Calculated properties

[r²SCAN] hexagonal MoZrN2 [P63/mmc], (10-11) surface: WF = 2.96 eV
[QSGW] scheelite-type WBaO4 [I41/a]: calculated E_gap = 8.52 eV
[rev-vdW-DF2] triclinic NbSb7F40 [P-1]: mean atomic volume = 14.8 Å3/atom
[r²SCAN] monoclinic ZnN6 [C2]: optical dielectric constant calculated with r2SCAN = 2.92
[r²SCAN] rhombohedral V15Sr24SbO64 [R3m]: mean atomic volume = 14.2 Å3/atom
[r²SCAN] orthorhombic ZnPtZr [Pnma], (2 1 0) surface: r2SCAN energy change on adsorption of H2O without dissociation = -1.07 eV
[r²SCAN] tetragonal AlSmSrO4 [I4mm] (remark: 4f levels left out): calculated E_gap = 3.95 eV
[r²SCAN] β-MgAgSb [P4/nmm], (113) surface (remark: perhaps lowered by a distortion): surface energy per unit area = 0.50 J/m2
[the study of a defect in HSE06 (with r2SCAN+rVV10's lattice and size correction)] cubic ordered Mg0.125Cd0.875Te [F-43m], Ga at the Cd position (Ga_{Cd}): depth of the defect donor level from the conduction band edge (HSE06 hybrid functional) = 0.03 eV, deepest defect level from the nearest band edge (HSE06) = 0.03 eV
[r²SCAN] monoclinic Ca3SiO4Cl2 [P21/c]: mass density = 2.73 g/cm3, energy relative to the most stable decomposition products = -15 meV per atom, crystal binding energy relative to isolated atoms = 5.65 eV per atom
[r²SCAN] monoclinic InCdF5 [C2/c]: modulus of rigidity = 22 GPa, Young's modulus = 60 GPa
[r²SCAN] La2(CN2)3 [R-3c]: mean atomic volume = 19.4 Å3/atom